Simulation summary

Formula  System  Functional  Remark  Reactant-complex free energy at 25 °C, referenced to the free reactants [kJ mol⁻¹]  Activation free energy from the separated reactants to the first transition state (Ta–Cl bond formation) at 25 °C [kJ mol⁻¹]  Relative free energy of the pre-cleavage intermediate carrying a new non-aqua ligand on the metal (25 °C, sum of isolated reactants set to zero) [kJ mol⁻¹]  Gibbs free energy of TS2 (Ta–N bond cleavage with H transfer) relative to the separated reactants at 25 °C [kJ mol⁻¹]  Relative free energy of the product complex (PC) at 25 °C, with the sum of the isolated reactants set to zero [kJ mol⁻¹]
cleavage by aqueous HCl of the Ta–N bond in a TaO(OH)2-NHTaO(OH)2 cluster modeling the oxidized surface of tantalum nitride  microsolvated by 3 additional H2O, c(preassociated etchant) = 1 mol/L, entering ligand first adds to the metal center  PBE0-D3(BJ)/SMD//B3LYP-D4  this method missed its lab check; includes the metal's uptake of water; the metal may hold too few waters; forms with a further bridge, which can be much lower, were left out  -101.7  -83.8  -109.2  -66.1  -163.4